First-principles data

Formula; Space group; Case; Functional; Calculated VBM–CBM gap [eV]; lab value
AgAs2CuGa4S4; C222, orthorhombic; -; DFT-r2SCAN; 0.39; -
Cu2GaSe4Tl; I-42m, tetragonal; -; MS2; 0.00; -
AgIr2La2; Immm, orthorhombic; -; HSE03; 0.00; -
cadmium telluride (CdTe); -; -; rMS-RPBEl; 0.85; band gap 1.44 eV (298 K)
B2GeP2Si3; C2, monoclinic; -; DFT-HSE06; 1.00; -
BCu3S4; I-42m, tetragonal; -; r²SCAN+D3(BJ)-ATM+SOC; 0.00; -
SnHf2SiO8; P2/m; -; DFT (LDA); 2.24; -
BaC2MgO6; R-3, rhombohedral; using the SrMgC2O6 cell parameters; DFT-HSE06; 6.40; -
CdO6TeTi; P312, trigonal; -; DFT-HSE06; 3.88; -
Pb2S3SeSn2; R-3m, rhombohedral; [0001] axis strained uniaxially by -3%; r²SCAN+rVV10; 0.00; -
HfO4Sn; Cmmm, orthorhombic; ε_biax = -4.5% in the (001) plane; DFT-HSE06; 4.47; -
monoclinic Ba2BiO6Sb; -; uniaxially strained by +3% along [100], zero transverse strain; M06-SX; 3.07; -
CoIn2NiSb2; R3m, rhombohedral; ε_biax = +1% in the (10-10) plane; DFT-HSE06; 0.00; -
GeO4Si; P2/c, monoclinic; -; DFT-HSE06; 5.50; -
Au5Rh3Ti4; C2/m, monoclinic; -; DFT-PBEsol; 0.00; -
tungsten diselenide (WSe2); P63mc, hexagonal; -; MN15-L; 1.16; WSe2 (2H, P63/mmc): band gap 1.2 eV (bulk, indirect)
Ba2BeN2; I4/mmm; -; DFT-HSE06; 1.59; -
Ga3InSTe3; P3m1, trigonal; -; r²SCAN+D3(BJ); 0.89; -
Ge3SeSnTe3; Pm, monoclinic; -; DFT-HSE06; 0.70; -
silica (SiO2); C2221, orthorhombic; under 2 GPa pressure; SCAN; 6.39; SiO2 (amorphous) at ambient pressure: band gap 8.9 eV (approximate)
Fe3RuSc4; Im-3m, cubic; -; DFT-PBEsol; 0.00; -
BaCaOSe; P63mc; on the lattice of BaCaOS; LC-ωPBE; 8.91; -
Pt2Mo-type Ni2V; Immm, orthorhombic; ε_biax = -2.4% in the (001) plane; DFT-HSE06; 0.00; -
F6MoZn; R-3, rhombohedral; -; DFT-r2SCAN; 0.58; -